crystal	space group	case	functional	remark	result
MgZnO2	P3m1	-1% biaxial strain in the (10-10) plane	rigid-ion Morse (force field)	-	energy relative to the unstrained cell 2.158 meV/atom; mean in-plane stress, positive in tension -3.771 GPa
rhombohedral Ga6AlN3As4	R3m	+2% equibiaxial strain in (0001), other strain components zero	SevenNet-l3i5+D3(BJ) (machine-learned potential)	-	energy relative to the unstrained cell 7.375 meV/atom; mean in-plane stress, positive in tension 3.269 GPa
TiO2	P6222	+2% biaxial strain in the (10-10) plane, other dimensions held	Buckingham (force field)	-	energy relative to the unstrained cell 8.565 meV/atom; mean in-plane stress, positive in tension 3.114 GPa
monoclinic ZrSnS2Se2	C2	uniaxial [010] strain of +3%	PET-OMat-S (machine-learned potential)	-	energy relative to the unstrained cell 0.985 meV/atom; uniaxial stress, positive in tension 0.334 GPa
trigonal CdHgZn2Se4	P3m1	(11-20) in-plane biaxial strain of +1%	MACE-MPA-0 (machine-learned potential)	-	energy relative to the unstrained cell 1.333 meV/atom; mean in-plane stress, positive in tension 0.793 GPa
Y2InGaO6	R3	+1.5% shear strain between [1-100] and [0001]	PET-MAD-S 1.6 (machine-learned potential)	-	energy relative to the unstrained cell 0.622 meV/atom; shear stress 1.025 GPa
Zr3SiO8	P-43m	+3.6% uniaxial strain along [110]	rigid-ion Morse (force field)	-	energy relative to the unstrained cell 5.555 meV/atom; uniaxial stress, positive in tension 4.886 GPa
rhombohedral Ca2SrP2O8	R-3m	uniaxial strain ∥ [0001]: +3.6%, transverse dimensions constant	DFT (PBEsol)	-	energy relative to the unstrained cell 8.958 meV/atom; uniaxial stress, positive in tension 6.465 GPa
SrAg4AsSb	R3m	-1.6% uniaxial strain along [0001]	PET-OMAD-S (machine-learned potential)	-	energy relative to the unstrained cell 1.204 meV/atom; uniaxial stress, positive in tension -1.139 GPa
orthorhombic In8AsPSb6	Imm2	uniaxial strain ∥ [100]: +1.5%, transverse dimensions constant	DFT (PBE)	-	energy relative to the unstrained cell 1.598 meV/atom; uniaxial stress, positive in tension 0.983 GPa
hexagonal ScTaN2	P6_3/mmc	under +1.5% shear between [11-20] and [0001]	MACE-MPA-0 (machine-learned potential)	-	energy relative to the unstrained cell 1.422 meV/atom; shear stress 2.800 GPa
rhombohedral Sc7InN8	R-3m	under +1.12% shear between [0001] and [1-100]	DFT (PBE)	-	energy relative to the unstrained cell 0.560 meV/atom; shear stress 1.372 GPa
WMoS4	P-3m1	-3% biaxial strain in the (0001) plane	DFT-LDA	-	energy relative to the unstrained cell 32.45 meV/atom; mean in-plane stress, positive in tension -10.74 GPa
cubic Ce3Tl	Pm-3m	(001) in-plane biaxial strain of +2%	r2SCAN meta-GGA	doubtful	energy relative to the unstrained cell 3.455 meV/atom; mean in-plane stress, positive in tension 1.404 GPa
MoSSe	-	sheet, uniaxially strained by +3.6% along a shortest lattice vector	Stillinger-Weber (force field)	-	energy relative to the unstrained cell 11.02 meV/atom; uniaxial stress, positive in tension 3.194 N/m
rutile GeO2	P42/mnm	-1.2% uniaxial strain along [001]	DFT (PBEsol)	-	energy relative to the unstrained cell 1.881 meV/atom; uniaxial stress, positive in tension -5.182 GPa
Y4Pd4AlBi	P4/m	+1.5% uniaxial strain along [100]	MACE-MPA-0 (machine-learned potential)	-	energy relative to the unstrained cell 0.780 meV/atom; uniaxial stress, positive in tension 0.733 GPa
orthorhombic HfZrTi2Se8	Pmm2	under +3.6% shear between [100] and [010]	GFN1-xTB (tight binding)	doubtful: it relaxed to a cell whose proportions differ from the given one's by over 8%	energy relative to the unstrained cell 2.120 meV/atom; shear stress 0.791 GPa
monoclinic TiSiO4	P2	uniaxial [001] strain of -3%	SevenNet-l3i5 (machine-learned potential)	-	energy relative to the unstrained cell 2.805 meV/atom; uniaxial stress, positive in tension -1.480 GPa
cubic CsRbCd2F6	Fm-3m	uniaxial [111] strain of +1%	PW91	-	energy relative to the unstrained cell 0.255 meV/atom; uniaxial stress, positive in tension 0.425 GPa
wurtzite GaSb	P63mc	+3.6% biaxial strain in the (0001) plane, other dimensions held	DFT (PBEsol)	-	energy relative to the unstrained cell 25.25 meV/atom; mean in-plane stress, positive in tension 3.793 GPa
tausonite (SrTiO3)	-	uniaxial [110] strain of +0.8%	DFT-LDA	-	energy relative to the unstrained cell 0.701 meV/atom; uniaxial stress, positive in tension 2.478 GPa
trigonal Al2PAs	P3m1	(0001) in-plane biaxial strain of +3%	MACE-MPA-0 (machine-learned potential)	-	energy relative to the unstrained cell 20.21 meV/atom; mean in-plane stress, positive in tension 4.740 GPa
zincblende BP	F-43m	uniaxial [111] strain of -1.5%	r2SCAN meta-GGA	-	energy relative to the unstrained cell 3.583 meV/atom; uniaxial stress, positive in tension -6.623 GPa